Calculated properties

[r²SCAN] Zr2V3IrGa2 (space group Imm2) (remark: doubtful): mean distance from V to its 14 nearest neighbours = 2.940 Å